Calculated properties

PBEsol + Landauer transport predicts that C at the asymmetric 33.6° grain boundary (-2 -13 5)/(-3 -3 2) (Σ33) in bcc Mo (lowest arrangement found, 1.43 solute atoms per nm²) (remark: the same calculation in r2SCAN missed its lab check on pure metals' clean boundaries) has an impurity-induced excess boundary resistance (resistance × area) of 0.041 fΩ m², a Sharvin-corrected specific resistance of 0.854 fΩ m², an average reflection probability R for electrons incident from the (-2 -13 5) grain of 52.1 %, an average reflection probability R for electrons incident from the (-3 -3 2) grain of 51.3 % and a Landauer conductance per unit area of 0.6058 ×10¹⁵ S/m².

HISS gives an As dangling bond (backed by two Ga and one As) near the interface of Al2O3 on As-terminated GaAs(001) (1.2 Å into the GaAs from interface 1, the upper As-terminated (001) face of GaAs against Al2O3, total charge +1, reaction: As-H + H in a bond of the channel → bare As + H2) (remark: one path at one site in one model; a route with other bond changes is lower; the bonds that change differ from those named; an end point may not be fully relaxed; not checked against measurements) a forward activation energy of 2.42 eV and a backward barrier of 0.72 eV.

r2SCAN on r2SCAN+rVV10 geometries predicts that the reaction Si-C + H2O → Si-OH + H-C of one molecule with one Si-C bond in organosilicate glass (SiCOH) with 25% of the bridging O atoms replaced by CH2 (Si32C16O48H32 supercell) (at one 1.87 Å bond picked as typical, with the attacked Si bonded to 2 O and 2 C, and the leaving C to 2 H and 2 Si at angles of 108°, 108° and 120° to the bond) (remark: barely checked against measurements; the glass is a bond-switching model; probably about 0.2 eV too low, to judge by coupled cluster on molecules) has a barrier height ΔE‡ relative to the infinitely separated molecule and glass of 2.01 eV and a ΔE‡ relative to the molecule's lowest minimum beside the bond of 2.28 eV.

HISS gives N on O's site in amorphous In-Ga oxide (In:Ga = 1:1) (at an O site originally bonded to Ga at 1.84 Å, Ga at 1.85 Å, In at 2.18 Å, Fermi level at the conduction band minimum, against ½N2 and ½O2) (remark: a learned potential made the glass; not checked against measurements, and a related check on crystals missed; a single hole may be bound too weakly; one site in one model) an E_f (q = 0) of 4.79 eV.

B2GP-PLYP-D3(BJ)//ωB97X-D3(BJ) predicts that the gas-phase dissociative ionization e⁻ + RhCp(OH2) → Rh(OH2)⁺ + Cp + 2 e⁻ (remark: not checked against measurements; a structure keeps a stray imaginary mode) has a thermochemical threshold at 0 K of 9.72 eV.

ωB97M(2)//PBE0-D3(BJ) gives the gas-phase reaction Co(Me-amd)3 + H2O → Co(OH)(Me-amd)2 + HMe-amd (Me-amd: N,N'-dimethylacetamidinato) (remark: not checked against measurements; the saddle lies below the separated products; the products need a change of spin; the barrier from the reactants' complex may be much higher) a single-step enthalpy barrier at 298 K from separated reactants of 45.7 kJ/mol.

r²SCAN predicts that an O atom (bonded to 3 In and 1 Ga; 2.57 Å from the defect) at an O vacancy (charge +2; the missing O was bonded to 2 In and 2 Ga; nearest metals Ga at 2.0 Å, In at 2.4 Å, In at 3.0 Å, Ga at 3.1 Å and In at 3.3 Å) in indium gallium oxide (amorphous, 1 In per 5 Ga) (remark: not checked against measurements; a learned potential made the glass; includes a lasting rearrangement of the glass; without the cell's charged background, about 0.2 eV higher per unit of positive charge; with the core hole its sign may differ) has an initial-state chemical shift of the O 1s binding energy from its mean in the defect-free film of 0.46 eV and a defect-induced initial-state shift in the O 1s binding energy of the same atom of 0.55 eV.

r²SCAN gives fluorine replacing oxygen in ordered Hf0.5Zr0.5O2 (P2_1) (an ordered alloy, on the 2a site with 2 Zr + 1 Hf + 1 O neighbours at a mean 2.21 Å) a F–Zr nearest-neighbour bond length for charge 0 of 2.20 angstrom, a F dopant offset from the lattice site at q = 0 of 0.02 angstrom, a F–Zr nearest-neighbour bond length for charge -1 of 2.16 angstrom and a F dopant offset from the lattice site at q = -1 of 0.55 angstrom.

rev-vdW-DF2 predicts that an adlayer of N(CH3)2 on Si-terminated hexagonal MoSi2(10-11) (1.07 nm² cell) (remark: not checked against measurements; the surface itself rearranges) has a mean formation energy per adsorbate at 3.7 per nm², referenced to CH4(g), NH3(g) and H2(g) of 1.12 eV, a mean formation energy per adsorbate at 4.7 per nm², referenced to CH4(g), NH3(g) and H2(g) of 1.23 eV, a mean formation energy per adsorbate at 5.6 per nm², referenced to CH4(g), NH3(g) and H2(g) of 1.43 eV and a mean formation energy per adsorbate at 6.6 per nm², referenced to CH4(g), NH3(g) and H2(g) of 1.83 eV.

optB88-vdW//rev-vdW-DF2 predicts that the reaction TiF4* + Si* → TiF3* + SiF* on Si-terminated C54-TiSi2(111) (remark: the same calculation in rev-vdW-DF2 missed its lab check; the surface itself rearranges; the saddle is only one stage's, and another may be higher; DFT didn't follow the whole path) has an energy barrier measured from the isolated adsorbed reactants of 0.40 eV.

r²SCAN predicts that Mn at the Rh/TaN coincidence phase boundary, (111) plane of Rh against the Ta-terminated (0001) plane of WC-type TaN (substituting on the most compressed Rh site, one solute atom per 1.00 nm², matched at 16:13 surface cells, rotated by 13.9°, TaN strained by 1.5% and 1.5%) (remark: not checked against measurements; an idealized interface, with no sites tried inside the TaN) has an impurity segregation energy with respect to the substitutional position in bulk Rh (negative = attractive) of 0.02 eV.

ωB97M-V/SMD//B3LYP-D4 with 12 explicit outer waters and a learned potential's vibrations gives the aqueous conversion of [Zn(C4H5NO4)(H2O)3] (octahedral, singlet, ligand bound by 1 amine N and 2 carboxyl O) to [Zn(C4H5NO4)(H2O)4] (octahedral, singlet, ligand bound by 1 amine N and 1 carboxyl O) (balanced by liquid water; ligand, in any protonation state: L-aspartate) (remark: not checked against measurements; unsure by about 10 kJ/mol) a standard Gibbs free energy change at 25 °C of 7.0 kJ/mol.

rev-vdW-DF2//r2SCAN+rVV10 gives the reaction RuCpEt(CO)2 → Ru(C5H5)Et(CO)* + CO (RuCpEt(CO)2 = dicarbonyl(cyclopentadienyl)(ethyl)ruthenium) at a full inhibitor layer of (dimethylamino)trimethylsilane (bound by SiMe3(NMe2) + H* → SiC3H9* + C2H7N; 2.8 per nm²) on amorphous SiO2 surface bearing 4.1 OH groups per nm² (1.45 nm² cell) (remark: not checked against measurements; from a constrained structure, not a true saddle; one patch of a glass that a learned potential made; the slab has a lower form) an E_TS − E(separated reactants) of 4.37 eV, an activation barrier relative to the adsorbed state of 4.86 eV and a ΔE_TS, inhibited minus uninhibited surface, each at its best site of 2.96 eV.

HSE06 gives Bi on Ga's site in GaAl7N8 (Cm) (an ordered alloy) (remark: spin-orbit coupling matters here, and is left out; the host's gap may be too narrow) a transition level ε(+2/+1) measured from the VBM of 1.94 eV, a transition level ε(+2/+1) measured down from the CBM of 3.29 eV, a transition level ε(+1/0) measured from the VBM of 2.62 eV and a donor ionization energy (+1/0) of 2.60 eV.

HSE06 on r2SCAN geometries predicts that a Ga atom (neighbours O at 1.83, 1.88, 2.03 and 2.20 Å; nearest metal Ga at 2.74 Å; 1.86 Å from the defect) at an O vacancy (charge +1; the missing O was bonded to 3 Ga; nearest metals Ga at 1.6 Å, Ga at 1.9 Å, Ga at 2.1 Å, Zn at 3.2 Å and Ga at 3.2 Å) in gallium zinc oxide (amorphous, 2 Ga per 1 Zn) (remark: a learned potential made the glass; this form is never the stable one in HSE06) has a N_s↑ − N_s↓ in the atom's PAW sphere of 0.076 electrons, an atomic p spin population (PAW sphere) of 0.068 electrons and an on-site d spin population (PAW sphere) of 0.009 electrons.

LAK on r2SCAN geometries predicts that an O atom (bonded to 1 In and 2 Ga at 1.80 to 2.25 Å) in a-InGaZnO4 (cooling rate 3 K/ps) (defect-free, quenched sample 2) (remark: such values missed their lab check; a learned potential made the glass; the sign means little, as η is near 1) has an electric quadrupole coupling constant C_Q of the O-17 nucleus of 5.03 MHz.

HSE06-D3(BJ)//r2SCAN+rVV10 gives the reaction CH3(g) + H* → CH4(g) (abstraction by a radical) at a surface Si atom at a step's edge on H-covered 4H-SiC(000-1) with bilayer steps (2.62 nm² cell) (remark: r2SCAN+rVV10 missed its lab check on barriers) an E_a from the adsorbed state of 0.17 eV, a saddle-point energy relative to the separated reactants of 0.01 eV, a reverse activation energy from the adsorbed products of 1.02 eV and an E_a,overall incl. desorption (largest energy increase from any state to a later one) of 0.19 eV.

r2SCAN+rVV10 on rescaled rev-vdW-DF2 geometries predicts that inward migration of carbon at the Al/Co-terminated (110) surface of CoAl (1.5 C atoms/nm², from its most stable site up to 2.15 Å deep to that 2.15 to 4.3 Å deep) (remark: not checked against measurements; the slab may have a lower magnetic state) has an energy barrier for the entire pathway, neglecting zero-point vibrational energy of 2.62 eV.

DLPNO-CCSD(T)/CBS//B3LYP-D4 plus ωB97M-V/SMD solvation predicts that the transformation of CH3C(O)OOH plus Si(GeH3)(OSiH3)3 into CH3COOH plus Si(OGeH3)(OSiH3)3 under aqueous conditions (undissociated molecules at 1 mol/L in pure water, no explicit solvent) (remark: checked against only a few measurements) has a Gibbs free energy of reaction at 25 °C of -481.5 kJ/mol.

DD-PBE0 gives H_i in a-In-Ga-Zn-O (In:Ga:Zn = 1:2:1) (remark: a learned potential made the glass; leaves out levels buried in the valence band) a site-to-site spread (SD) of the occupied H Kohn-Sham eigenvalue, charge state -1 of 0.18 eV.

HSE06 predicts that a Si dangling bond (backed by three Si, a centre of the Pb family) near the interface of Si2N2O on Si(001) (0.8 Å into the Si from interface 1, total charge +1, reaction: Si-H → bare Si + H in a nearby bond) (remark: one path at one site in one model; this method missed its lab check) has a backward barrier of 0.87 eV.

r2SCAN ΔSCF on r2SCAN+rVV10 geometries gives a C atom (in CO; bonded to O, and to Ni of the surface) of reacted COS (split into CO (on Ni) and S (on Al and Ni)) on clean NiAl(110) surface (coverage 1.08 per nm²) (remark: not checked against measurements; other products may be lower) a C 1s BE shift (adsorbate-free surface WF added, ref. C bound to O and S in COS gas) of -4.39 eV, an initial-state part of the C 1s shift (relative to C bonded to O and S in gaseous COS, after adding the adsorbate-free surface's work function) of -0.51 eV and a final-state (screening) part of the C 1s shift (relative to C bonded to O and S in gaseous COS, after adding the adsorbate-free surface's work function) of -3.88 eV.

r2SCAN+rVV10 gives Te-doped t-HfO2 (P42/nmc, 3.12% Te on cation sites) (stress-free, one quasi-random Hf31TeO64 cell) a mean net Bader charge of Te of 2.50 e, a mean net Bader charge of Hf of 2.74 e and a mean net Bader charge of O of -1.36 e.

r²SCAN gives Zn-site-doped InGaZnO4 (R3m, Ca/(Ca + Zn) = 6.25 at.%, N_Ca = 7.7×10²⁰ cm⁻³) (crystal with Ga and Zn in separate layers, periodic array of neutral dopants, at the undoped r2SCAN lattice, site symmetry 3m) (remark: not checked against measurements) a mean radius R_1 of the first coordination shell of Ca of 2.193 angstrom, a shortest Ca nearest-neighbor distance of 2.167 angstrom, a max. Ca NN distance of 2.202 angstrom, a deviation of the calcium position from the ideal site of 0.03 angstrom and a mean nearest-neighbour distance at the substitution site in the pristine host of 1.987 angstrom.